First-principles data

r2SCAN+rVV10 run on a-Si:H supercell of composition H12Si108 (hydrogen atomic fraction 10%), reaction Si-H + HBr → Si-Br + H2 of one molecule with one Si-H bond, at one 1.5 Å bond picked as typical, with the attacked Si bonded to 2 H and 2 Si, and the leaving H to 1 Si, before the molecule comes (remark: a learned potential made the glass) finished: QTAIM charge of the attacked Si center = 1.39 e, Bader charge on the leaving H atom = -0.64 e